DFT (r2SCAN) predicts that Ti2HfIr2CoAl2 (space group P-4m2) has a density of states within about 0.4 eV of the Fermi level of 0.650 states/eV per atom. PBEsol+SOC gives the (110) surface plane of Co4Ni3 intermetallic (space group Immm) (thickness t = 4.0 Å) a work function of 5.14 eV. vdW-DF2 predicts that the neutral C_i defect in strontium gallium silicide SrGaSi (space group I4_1md) (30 atoms per supercell) has a density of states within about 0.4 eV of the Fermi level of 0.393 states/eV per atom. MACE-MPA-0 (machine-learned potential) predicts that CrMo3Fe2 (space group Amm2) has an elastic Debye temperature of 448.5 K. MACE-MPA-0 (machine-learned potential) predicts that the (110) surface plane of HfPt2Au intermetallic (space group P4/mmm) (thickness t = 9.7 Å) has a surface energy of 1.14 J/m2. hybrid DFT (HSE06) predicts that the neutral v_S defect in Ga2SSe2 (space group I4_1md) (30 atoms per supercell) has a mean outward shift of the defect site's first shell of neighbours of -0.173 Å and a largest shift of a host atom of 0.189 Å. DSH gives the Ge_Si defect in zinc metasilicate ilmenite (12.5% Ge doping) a computed widest gap near the Fermi level of 7.263 eV and a computed gap between filled and empty levels of 7.263 eV. DFT-PBEsol gives the Sn_Pd defect in strontium zirconium palladium telluride SrZrPdTe3 (space group P2_1/m) (1 of 4 replaced) a substitution energy of 1.38 eV. vdW-DF3-opt1 predicts that the barium hafnium phosphide BaHfP2 (space group C2/m) has a density of states within about 0.4 eV of the Fermi level of 0.217 states/eV per atom. DFT (r2SCAN) predicts that the (10-10) surface plane of SiSn (space group P-3m1) (d_slab = 7.3 Å, hydrogen termination) has a computed smallest direct gap of 1.224 eV. In the lab, bulk Pd0.5Co0.5 (alloy) shows a band gap of 0 eV (metallic, no gap). WC gives the (10-10) surface plane of CoPd intermetallic (space group P-3m1) (thickness t = 4.6 Å) a computed band gap of 0.00 eV. hybrid DFT (HSE06) predicts that the (010) surface plane of thallium zirconium selenide Tl2ZrSe3 (space group P2_1/m) (thickness t = 4.0 Å) has a computed smallest direct gap of 2.649 eV. DD-PBE0 gives the F_O defect (site 4 of 4) in MgO8Cl2 (space group P2_1/c) (1 of 32 replaced) (remark: doubtful) a computed widest gap near the Fermi level of 5.327 eV. DFT-PBEsol gives Nb2Rh9Zn (space group P4/mmm) an elastic constant C33 of 374.6 GPa, an elastic constant C44 of 168.5 GPa and a Poisson's ratio (Hill average) of 0.282. PET-OMat-S (machine-learned potential) gives the Y_Pd defect in TaPd intermetallic (space group P4/nmm) (1 of 16 replaced) a substitution energy of 2.06 eV. PBEsol+U gives the Ni_Al defect (site 1 of 2) in SrAl4O7 (strontium dialuminate) (space group C2/c) (1 of 8 replaced) a net spin moment of the cell of 3 μB and a largest spin moment on one atom of 2.122 μB.